Calculations on RbCrP2Se5S2 (C2) with r2SCAN+rVV10 yield a NN P–S separation of 2.03 Å, a NN P–Se separation of 2.18 Å, a NN Cr–S separation of 2.41 Å and a NN Rb–Se separation of 3.37 Å.

Calculations on V4Ni2O9 (Cc, #9) with r2SCAN+U yield a NN V–O separation of 1.78 Å and a NN Ni–O separation of 2.00 Å.